Within r²SCAN+rVV10, C20H20CoN2O8 [P-1] is found to have a net spin moment of 0.0 μ_B/atom.
Within DFT (r2SCAN), Ti2Fe2Cu2GaAl [P-4m2] is found to have a net spin moment of 0.0 μ_B/atom.
Within r²SCAN+U, trigonal Rb3AgNi2Cl9 [P-3m1, trigonal] is found to have a net spin moment of 0.0 μ_B/atom.
monoclinic Ca8Zn2Ga [C2/m, monoclinic] was studied in DFT (r2SCAN), where its net spin moment equals 0.1 μ_B/atom.
Na6AmO6 [R-3] was studied in DFT (r2SCAN), where its net spin moment equals 0.0 μ_B/atom.
Ca3CoN3 [Cmcm] was studied in DFT (r2SCAN), where its net spin moment equals 0.0 μ_B/atom.
Within r²SCAN+U, Li2V6O15 [C2/m] is found to have a net spin moment of 0.1 μ_B/atom.
Within r²SCAN+rVV10, orthorhombic FrGdZnS3 [Cmcm, orthorhombic] is found to have a net spin moment of 0.0 μ_B/atom.
Within DFT (r2SCAN), V2Mn4Ga3 [P-3m1] is found to have a net spin moment of 0.0 μ_B/atom.
monoclinic Ti3In [P21/m, monoclinic] was studied in DFT (r2SCAN), where its net spin moment equals 0.0 μ_B/atom.
β-FeSe [P4/nmm, tetragonal] was studied in r²SCAN+rVV10, where its net spin moment equals 0.0 μ_B/atom.
Within r²SCAN+rVV10, Cs3Bi2 [C2/c] is found to have a net spin moment of 0.2 μ_B/atom.
tetragonal Y5Ir4Pd [P4/mmm, tetragonal] was studied in DFT (r2SCAN), where its net spin moment equals 0.0 μ_B/atom.
Within DFT (r2SCAN), hexagonal YNi3Pt2 [P6/mmm, hexagonal] is found to have a net spin moment of 0.3 μ_B/atom.
Within r²SCAN+rVV10, triclinic BaAg2OsBr8 [P-1, triclinic] is found to have a net spin moment of 0.0 μ_B/atom.
tetragonal CoFeRhS4 [P4122, tetragonal] was studied in DFT (r2SCAN), where its net spin moment equals 0.3 μ_B/atom.
Within DFT (r2SCAN), orthorhombic TiNiAu2 [Pmmn, orthorhombic] is found to have a net spin moment of 0.0 μ_B/atom.
Within DFT (r2SCAN), tetragonal NiRh6Ir [P4/mmm, tetragonal] is found to have a net spin moment of 0.0 μ_B/atom.
Within DFT (r2SCAN), Zr3CuZn3 [Imm2] is found to have a net spin moment of 0.2 μ_B/atom.
Within DFT (r2SCAN), monoclinic NaCuCrS3 [P21/m, monoclinic] is found to have a net spin moment of 0.4 μ_B/atom.
Within DFT (r2SCAN), Ce2Mn2C3 [C2/m] is found to have a net spin moment of 0.0 μ_B/atom.
Within DFT (r2SCAN), Y7Pd2Se2 [Imm2] is found to have a net spin moment of 0.2 μ_B/atom.
Within DFT (r2SCAN), Cr5Rh6Ge [Immm] is found to have a net spin moment of 0.0 μ_B/atom.
Within r²SCAN+U, monoclinic NaCe2TaO6 [P21/c, monoclinic] is found to have a net spin moment of 0.2 μ_B/atom.